Computed values

1. MgBa2SeO6 (Fm-3m, #225), on the lattice of Ba2MgTeO6: PBEsol calculated band gap Eg 0.50 eV
2. CdAg2GeSe2Te2 (C2, #5), +1% uniaxial strain along [010], other dimensions held: PBEsol (remark: doubtful: the gap is so narrow that the bands may be crossed or inverted) calculated band gap Eg 0.02 eV
3. Zr3Ta6BC2 (C2/m): HSE12s calculated band gap Eg 0.00 eV
4. WV3Si2C2 (P3m1, #156): r2SCAN+SOC calculated band gap Eg 0.00 eV
5. Ga2TiHfSb2 (Imma, #74): HSE06 calculated band gap Eg 0.00 eV
6. vacancy-ordered double perovskite cesium hexachloroplumbate(IV): CAM-B3LYP calculated band gap Eg 5.65 eV
7. GaLaSe2 (P21, #4), +1% biaxial strain in the (001) plane: optB88-vdW calculated band gap Eg 0.77 eV
8. sulphur dioxide (SO2) (Aea2, #41), at 3 GPa: PBE0-1/3 calculated band gap Eg 5.52 eV